Simulation summary

crystal & system & functional & remark & orders of magnitude by which uptake on Ru(0001) is faster than on HfO2 at 250 °C & orders of magnitude by which uptake on Ru(0001) is faster than on HfO2 at 400 °C \\
\hline
bare Ru(0001) as against amorphous HfO2 with 6.7 × 10¹⁴ OH/cm² & initial uptake of MoO2Cl2 after the inhibitor acetylacetone (enol) (100 Pa; a full layer wherever it stays), 10 Pa precursor partial pressure & transition-state theory on r2SCAN+rVV10 (no better than guessing on published processes) & this method missed its lab check on sticking probabilities; first steps on ideal surfaces, not a film's selectivity; one patch of a glass that a learned potential made; this approach missed its lab check on selectivity; uptake on HfO2 is rough; uptake on Ru(0001) may be too high & 7.0 & 6.5 \\